Simulation summary

triclinic GaAlZn₃CdAu₂S₈ (space group P1, #1); BLYP+D3; CBM effective mass 0.17 m0
tetragonal ScAlN₂ (space group P4̄m2, #115); HSE; calculated band gap 3.39 eV